Calculated properties

| Crystal | Space group | Functional | Remark | Result |
|---|---|---|---|---|
| GeK2MgSe4 | I-42m | LMBJ | - | m_e* 0.71 m0 |
| AgAsBaSe3 | P21/m | DFT (PBEsol) | doubtful: the gap is so narrow that the bands may be inverted | m_h* (harmonic average over directions) 0.605 m0 |